According to LAK, a 2D sheet of Bi2Se2Te (parallel-stacked bilayer, Se on top of Bi) has an IP of 5.79 eV.
According to PET-OMAD-S (machine-learned potential), ordered In0.5Ga0.5Sb0.75P0.25 in P-42m (2/2 SL) has a formation enthalpy of -0.10 eV atom⁻¹.
According to GGA-PBE, GaAlNAs in Pmm2 has a theoretical energy band gap of 0.00 eV.
According to HSE06@PBE, a sheet of WSSe (two layers, turned 180°, Se over W) has a theoretical energy band gap of 1.52 eV.
According to GGA-PBEsol, ScLiS2 in P-6m2 has a formation enthalpy of -1.65 eV atom⁻¹.
At the rev-vdW-DF2 level, a 2D sheet of WS2 (double layer, interlayer rotation 180°, S–S eclipsed across the interface) shows a bilayer binding energy of 0.269 J m-2.
At the SevenNet-0 (machine-learned potential) level, Ta4NiCo in P4/mmm (1/1 SL) shows a bulk modulus K of 176 GPa.
According to GGA-PBE, defect chalcopyrite Ga2HgS4 has a harmonic average of the effective mass of holes over crystal directions of 0.393 m₀.
According to GGA-PBEsol, PdNiCo6 in Pmn21 (2/2 SL) has a formation enthalpy of 0.05 eV atom⁻¹.
According to PBE+D3(BJ), a sheet of Bi2SSe2 has an E_vac − E_CBM of 4.97 eV.
According to PBE+D3(BJ), a 2D sheet of Zn2PBr (2L, θ = 180°, Br atop P) has a cell length a of 3.976 Å, a mean NN distance of 2.364 Å, a geometric thickness (center to center of the outermost atoms) of 10.86 Å and a distance between the centres of the two layers of 7.228 Å.
At the GW (G0W0 from PBE) level, ordered Hf0.5Zr0.5S2 in P-3m1 (1/1 SL) (remark: doubtful: differences from other cells or methods may come from unequal k-meshes, smearings or other settings) shows a theoretical energy band gap of 1.55 eV.
At the PET-OMAD-S (machine-learned potential) level, NbTi5 in Cm shows a V/N of 16.8 A^3/atom.
At the GGA-PBEsol level, Co2FeAl in P4/mmm shows a cell length a of 3.942 Å, a cell length c of 2.860 Å, a theoretical density of 7.498 g/cm^3, a mean NN distance of 2.435 Å and a mean bond length at the Al site for 8-fold coordination of 2.435 Å.
According to PBE+D3(BJ), a 2D sheet of ordered In0.5Ga0.5Se (double layer, interlayer rotation 180°, Se–Se eclipsed across the interface) has a cell length a of 3.888 Å, a mean NN distance of 2.571 Å, a geometric thickness (center to center of the outermost atoms) of 13.98 Å and a distance between the centres of the two layers of 8.852 Å.
At the MACE-MPA-0 (machine-learned potential) level, ordered AlP0.5As0.5 in R3m shows a bulk modulus K of 91 GPa.